## Ta4Mo2RuCo (space group #166), Mo-site W, site fraction 1/8
HSEsol results
electronic DOS in a window of about ±0.4 eV centered on the Fermi energy: 0.288 states/eV per atom
spin polarization P close to the Fermi level: 23.87 %
total magnetic moment per cell: 5.271 Bohr magnetons
maximum site-projected spin moment: 1.830 Bohr magnetons

## Zr4NiSi4 (space group #12), neutral Si monovacancy (10-fold site), pure-element reservoirs, 27-atom supercell
MACE-MPA-0 (machine-learned potential) results
formation energy: 3.03 eV

## Ti2ZrMoTe8 (space group P2/m)
LDA results
remark: not the ground state
net spin moment: 0.00 Bohr magnetons per atom

## PdNb2S6 (space group #12), neutral S monovacancy (site 1 of 3), pure-element reservoirs, 27-atom supercell
rVV10 results
formation energy: 2.35 eV